Simulation summary

trigonal BaTaTeO$_6$ (P$\bar{3}$1c)
functional: r2SCAN meta-GGA
Te 5p electron count per atom (filled states): 1.4
occupied Te 5p band center relative to the Fermi level: -7.63 eV
O 2p electron count per atom (filled states): 4.9
occupied O 2p band center relative to the Fermi level: -4.84 eV

trigonal NaNiIrF$_6$ (P$\bar{3}$1c)
functional: r2SCAN+U
valence-band hole effective mass within the ab plane: 32 mₑ

PbCd2NpO6 (R3)
functional: r2SCAN meta-GGA
E$_{form}$: -1.96 eV per atom

rhombohedral TiVF$_6$ (R$\bar{3}$)
functional: r2SCAN+U
average electron effective mass: 7.40 mₑ

Y2Ni4InGa3 (P-4m2)
functional: r2SCAN meta-GGA
E$_{form}$: -0.53 eV per atom

AgNSr2 (R-3m, rhombohedral)
functional: r2SCAN+rVV10
zz component of the Sr electric-field-gradient tensor in its principal axis system: 1.88 ×10²¹ V/m²
EFG asymmetry (Sr): 0.00
Sr quadrupolar coupling constant C$_Q$ (absolute value): 13.9 MHz
highest-frequency Sr NQR line: 2.31 MHz
zz component of the Ag electric-field-gradient tensor in its principal axis system: 6.98 ×10²¹ V/m²
EFG asymmetry (Ag): 0.00

trigonal Pa$_2$CmO$_6$ (P$\bar{3}$m1)
functional: r2SCAN meta-GGA
absolute local spin moment on Pa including SOC: 0.29 μ_B
abs(m$_s$) on Cm (SOC): 6.29 μ_B
total spin mag. moment incl. SO coupling: 0.79 μB per formula unit

tetragonal TaFe$_9$Al$_2$ (P4/mmm)
functional: r2SCAN meta-GGA
first-neighbor distance r(Fe–Al): 2.54 Å
first-neighbor distance r(Fe–Fe): 2.54 Å
first-neighbor distance r(Ta–Fe): 2.54 Å

tetragonal ScHfRh$_2$ (P4/mmm)
functional: r2SCAN meta-GGA
CIELAB lightness L*: 67
color coordinate a*: 9
b* value: 8
CIELAB chroma: 12

hexagonal Zr$_3$Mn$_2$In$_3$ (P$\bar{6}$2m)
functional: r2SCAN meta-GGA
abs. cross section per particle volume (small sphere in water, 400–700 nm): 15 μm²/μm³
abs. cross section per particle volume (small sphere in water, 700–1350 nm): 4.7 μm²/μm³

hexagonal Zr$_3$Rh$_2$AuAl$_3$ (P$\bar{6}$2m)
functional: r2SCAN meta-GGA
ρλ along the worst axis: 208 ×10⁻¹⁶ Ω m²

tetragonal MnPd$_3$Sb (P4/mmm)
functional: r2SCAN meta-GGA
total spin mag. moment incl. SO coupling: 4.20 μB per formula unit

antifluorite Mg$_2$Sn (Fm$\bar{3}$m)
functional: r2SCAN meta-GGA
energy above the convex hull: 0.0 meV/atom
energy of cohesion: 2.49 eV per atom
crystallographic density D$_x$: 3.60 g/cm3
spin-orbit-corrected formation energy per atom: -0.262 eV per atom
experiment: density = 3.53 g/cm³ (antifluorite), formation enthalpy = -18.3 kcal/mol (298 K)

orthorhombic ErNiC$_2$ (Amm2)
functional: r2SCAN meta-GGA
unscreened free-electron (Drude) plasma energy: 3.30 eV
lowest bare plasma energy over all polarisations: 1.91 eV
lowest-energy plasmon: 16.89 eV
onset of interband transitions: 0.45 eV
solar-weighted absorptance of an optically thick sample: 57 %
luminous transmittance of a 10 nm thick film: 32 %

monoclinic C$_{10}$H$_{12}$N$_2$ (Cc)
functional: HSE06 hybrid DFT
calculated lowest direct bandgap: 3.84 eV
calculated energy gap including spin-orbit interaction: 3.84 eV

In4Se3S2 (C2/m)
functional: r2SCAN+rVV10
In 5s electron count per atom (filled states): 1.2
occupied In 5s band center relative to the Fermi level: -5.62 eV
In 5p electron count per atom (filled states): 1.5
Se 4p electron count per atom (filled states): 4.5
occupied Se 4p band center relative to the Fermi level: -3.75 eV
S 3p electron count per atom (filled states): 4.6

triclinic C$_6$H$_6$O$_3$ (P$\bar{1}$)
functional: r2SCAN+rVV10
⟨q$_{Bader}$⟩(C): 0.43 e
⟨q$_{Bader}$⟩(H): 0.18 e
⟨q$_{Bader}$⟩(O): -1.22 e

monoclinic Cs$_9$Fe$_2$O$_8$ (C2/c)
functional: HSE06 hybrid DFT
calculated energy gap for one spin direction: 3.31 eV

cubic V$_6$SnSi (Pm$\bar{3}$)
functional: r2SCAN meta-GGA
ε$_2$ at 3 eV excluding the intraband (Drude) term: 20
ε$_2$ at 5 eV excluding the intraband (Drude) term: 8.5

trigonal CuMnRuO$_6$ (P$\bar{3}$1c)
functional: r2SCAN+U
total magnetic moment per atom: 0.44 μB per atom

hexagonal AcI$_3$ (P6$_3$/m)
functional: r2SCAN+rVV10 shifted to the HSE06 gap
long-wavelength limit of the optical refractive index n$_∞$: 2.17
electronic contribution to the dielectric constant: 4.73
refractive index at 589 nm: 2.26
Δn (long-wavelength limit): 0.042
birefringence at a wavelength of 589 nm: 0.047
V-number: 19

rhombohedral ScO (R$\bar{3}$m)
functional: r2SCAN meta-GGA
Sc 3d PDOS at E$_F$ (states/eV/Sc atom): 0.29
O 2p PDOS at E$_F$ (states/eV/O atom): 0.012

Ni5GeP2 (Immm)
functional: r2SCAN meta-GGA
Ni 3d PDOS at E$_F$ (states/eV/Ni atom): 0.62
Ge 4s PDOS at E$_F$ (states/eV/Ge atom): 0.054
Ge 4p PDOS at E$_F$ (states/eV/Ge atom): 0.47
P 3p PDOS at E$_F$ (states/eV/P atom): 0.35

monoclinic SnSbTe$_4$ (C2/m)
functional: r2SCAN+rVV10
volume per atom: 31.2 Å³ per atom